Calculated properties

Formula & Space group & Case & Method & Remark & Result \\
\hline
elemental silicon-I & - & Ga-vacancy complex (Ga_{Si}–V_{Si}), charge 0, spin 1/2, about Cs symmetry, nucleus: Si with 3 Si at 2.34 to 2.35 Å, with the most spin & r2SCAN on HSE06 geometries & - & net spin on the atom (in its Voronoi cell) 0.506 electrons \\
4H-SiC & P63mc & interstitial C, 4H polytype, charge 0, spin 1, about Cs symmetry, nucleus: Si with 4 C at 1.85 to 1.89 Å, 5.33 Å from the atom with the most spin, mean of 4 alike & r2SCAN on HSE06 geometries & - & net spin on the atom (in its Voronoi cell) 0.015 electrons \\
baddeleyite-type hafnium(IV) oxide & - & Ti-vacancy pair (Ti_{Hf}–V_{O}), charge -2, spin 1, on the O site with 4 Hf at a mean 2.20 Å, about C1 symmetry, nucleus: Hf with 7 O at 2.04 to 2.27 Å, 3.37 Å from the atom with the most spin & HSE06 & - & net spin on the atom (in its Voronoi cell) 0.012 electrons; net d spin on the atom (in its PAW sphere) 0.010 electrons \\
β-trisilicon tetranitride & - & vacancy-H pair (V_{N}–H_{i}), charge -1, spin 1/2, on the N site with 3 Si at a mean 1.74 Å, about C1 symmetry, nucleus: Si with 1 H at 1.58 Å and 3 N at 1.74 to 1.77 Å, with the most spin & PBEsol on HSE06 geometries & this charge is never the stable one & net spin on the atom (in its Voronoi cell) 0.272 electrons \\
α-quartz silicon(IV) oxide & P3221 & P at the O position (P_{O}), charge 0, spin 1/2, about C1 symmetry, nucleus: P with 2 Si at 2.16 to 2.17 Å, part of the defect and with the most spin & HSE06 & - & net spin on the atom (in its Voronoi cell) 0.791 electrons; net s spin on the atom (in its PAW sphere) 0.014 electrons; net p spin on the atom (in its PAW sphere) 0.418 electrons; net d spin on the atom (in its PAW sphere) 0.002 electrons \\